First-principles data

r2SCAN+rVV10 predicts that Ni$_{2}$Bi [Cmcm] (remark: the magnetic order is undecided) has a largest site-resolved magnetic moment of 0.39 μ_B, a saturation magnetisation μ_0M_s of 0.13 T, a magnitude of the spin polarisation P at the Fermi energy of 22 % and an energy by which FM order is favored over the best competing order of 3 meV per magnetic atom.
HSE06 gives B$_{3}$P$_{3}$N$_{8}$ [P31c] a volume per atom of 8.3 Å3/atom.
r2SCAN gives ErFe3N4 [Pmn21, No. 31] a calculated density of 7.14 g/cm^3, a formation energy with respect to competing phases of 64 meV/atom and a total DOS at the Fermi energy of 0.09 per eV per atom.
r2SCAN gives CaRu$_{2}$Si [Pnma] a calculated density of 6.81 g/cm^3, a cohesive energy of the solid of 5.07 eV atom⁻¹ and a total DOS at the Fermi energy of 0.897 per eV per atom.
r2SCAN+U predicts that Li$_{3}$MnAl$_{3}$O$_{7}$ [R3m] has a G-modulus of 93 GPa and a Young's modulus of 231 GPa.
r2SCAN predicts that TlTe$_{2}$ [R-3m] has a G-modulus of 7 GPa and a Young's modulus of 18 GPa.
r2SCAN+rVV10 gives Th$_{5}$AuSiAs$_{3}$(0 1 1) surface [Imm2] a γ$_{surf}$ of 1.39 J/m2.
r2SCAN predicts that RbSrBr3 [Cmcm] has a calculated density of 3.68 g/cm^3, a formation energy with respect to competing phases of 6 meV/atom and a cohesive energy of the solid of 3.57 eV atom⁻¹.
r2SCAN+U predicts that Al$_{2}$RuVO$_{6}$ [R3] has a formation energy from the elements of -2.54 eV atom⁻¹.
r2SCAN predicts that MnInAs [P4/nmm] has a volume per atom of 23.9 Å3/atom.
r2SCAN predicts that La12V6Sn [R-3] has a G-modulus of 13 GPa and a Young's modulus of 34 GPa.
r2SCAN gives SrTiO$_{2}$(TeO$_{3}$) [P-1] a calculated bandgap of 2.32 eV.
r2SCAN+rVV10 predicts that Ti$_{2}$Ni$_{3}$As$_{4}$ [C2/m] has a magnetic moment of 0.00 μB per atom.
r2SCAN+rVV10 gives SrSb2Te4 [Pnma] a volume per atom of 34.0 Å3/atom.
r2SCAN predicts that Fe$_{2}$TiGa(1 0 0) surface [Fm-3m] has a γ$_{surf}$ of 1.93 J/m2.
r2SCAN+rVV10 predicts that RbPbCl$_{3}$ [P6$_{3}$/mmc] has a calculated minimum direct band gap of 3.57 eV.
r2SCAN+rVV10 gives PtTe [P6$_{3}$/mmc] a calculated density of 12.39 g/cm^3, a cohesive energy of the solid of 4.50 eV atom⁻¹ and a total DOS at the Fermi energy of 0.559 per eV per atom.
r2SCAN predicts that Y$_{2}$Si$_{2}$B [Amm2] has a calculated density of 4.59 g/cm^3, a formation energy with respect to competing phases of 72 meV/atom, a cohesive energy of the solid of 5.49 eV atom⁻¹ and a total DOS at the Fermi energy of 0.35 per eV per atom.
r2SCAN predicts that BaAg4O3 [R-3m] has a formation energy from the elements of -0.67 eV atom⁻¹.
r2SCAN gives Sc2Zr2Ta7C9 [R-3m] a formation energy from the elements of -0.82 eV atom⁻¹.
r2SCAN predicts that Cs$_{12}$BaI$_{14}$ [R-3] has a magnetic moment of 0.00 μB per atom.
optB86b-vdW predicts that rhombohedral BiAlO3 [R3c] has a calculated density of 8.46 g/cm^3 and a formation energy with respect to competing phases of 17 meV/atom. Measurements on it find a density of 8.201 g/cm³ (perovskite, from unit-cell volume).
r2SCAN gives ZrTi$_{3}$Cr$_{2}$Mn$_{3}$Fe$_{3}$(20-21) surface [P3m1] a γ$_{surf}$ of 2.27 J/m2.
r2SCAN gives LaMnNi$_{2}$ [P-4m2] a volume per atom of 17.8 Å3/atom.